Simulation summary

[PBEsol+SOC] cubic AlScBr6 (Fm-3m), lattice fixed to that of ScGaBr6: hole conductivity effective mass (directional harmonic mean) = 1.024 m0
[DFT-LDA] CsAlAsH (P3m1), +1.6% biaxial strain in the (0001) plane: hole conductivity effective mass (directional harmonic mean) = 1.251 m0, elastic strain energy = 3.126 meV/atom, mean biaxial stress (tension positive) = 1.434 GPa
[rVV10] triclinic C16H8N2 (P-1), 1 GPa: hole conductivity effective mass (directional harmonic mean) = 2.352 m0
[SCAN+rVV10] trigonal ordered In0.25Al0.75As0.875P0.125 (P3m1): hole conductivity effective mass (directional harmonic mean) = 0.275 m0
[TASK] CsRb2Ag3As2 (R-3m), -3% biaxial strain in the (0001) plane: hole conductivity effective mass (directional harmonic mean) = 0.717 m0
[r2SCAN meta-GGA] monoclinic TaRbCl6 (C2/m) (remark: doubtful): hole conductivity effective mass (directional harmonic mean) = 1.762 m0
[r²SCAN+D3(BJ)] HgF (I4/mmm): hole conductivity effective mass (directional harmonic mean) = 3.822 m0
[EV93] Ba4ZnO5 (I4): hole conductivity effective mass (directional harmonic mean) = 1.629 m0
[r²SCAN+rVV10] Sn3Ge3Cl16 (P1), +4.5% uniaxial strain along [100]: hole conductivity effective mass (directional harmonic mean) = 1.149 m0, elastic strain energy = 4.111 meV/atom, applied uniaxial stress (σ > 0 for tension) = 1.033 GPa
[DFT (PBEsol)] orthorhombic ZnBa3O4 (Amm2) (remark: doubtful: two programs disagree under PBEsol): hole conductivity effective mass (directional harmonic mean) = 1.923 m0
[LDA+U] orthorhombic CoZnO2 (Pmmm): hole conductivity effective mass (directional harmonic mean) = 1.450 m0, largest local magnetic moment (spin contribution) = 2.604 Bohr magnetons
[OFR2] monoclinic Te2AsPCl2 (Cm): hole conductivity effective mass (directional harmonic mean) = 0.671 m0